fully passivated Si(100)-2×1 with one NH2 on each dimer atom along one side of the row and one H on each along the other, band of the antisymmetric N-H stretch of NH2 bonded to Si (4 modes per cell) at the reacting site before the step N-H* + HfCl4 → N-HfCl3* + HCl, 1.2 nm² cell; DFT (PBEsol) (remark: not checked against measurements); integrated IR absorption intensity per cell, polarised along the surface normal: 3.8 km/mol